Formula, Symmetry, System, Theory, Result, observed
HfZrTiSe6, P312, -, rev-vdW-DF2, density of states within about 0.2 eV of the Fermi energy 0.161 states/eV per atom, -
ordered SnSe0.8Te0.2, Immm, -, PET-OMat-S (machine-learned potential), E_f -0.40 eV per atom, -
Ba4SrCdN2Bi2, Cmmm, -, HSE12, calculated Eg (direct) 0.542 eV, -
Bi2Te3-type indium sesquitelluride, R-3m, applied [1-100]–[11-20] shear of +2.25%, HSE06+D3(BJ), calculated energy band gap 0.00 eV, "unstrained In2Te3 (α, F-43m): band gap 1.1 eV (298 K)"
Li2O, Pnma, at 16 GPa, DFT (r2SCAN), electron band mass 1.01 m0, -
BaSrMg2Si2, P4mm, -3.6% [100] uniaxial strain, MACE-MPA-0 (machine-learned potential), total energy per atom referenced to zero strain 7.551 meV atom⁻¹; uniaxial normal stress (compression negative) -2.421 GPa, -
Cr4Co2CAs, P-3m1, -, DFT (PBEsol), crystallographic density Dx 7.912 g/cm³; mean nearest-neighbour distance 2.230 angstrom; a 2.682 angstrom; unit-cell parameter c 13.90 angstrom; average nearest-neighbor distance at the 12-coordinate Co site 2.568 angstrom, -
HgMg3STe3, R3m, -, hybrid DFT (HSE06), crystallographic density Dx 4.586 g/cm³; mean nearest-neighbour distance 2.671 angstrom; a 4.453 angstrom; unit-cell parameter c 43.55 angstrom; first-shell ⟨d⟩ at the Mg site 2.688 angstrom, -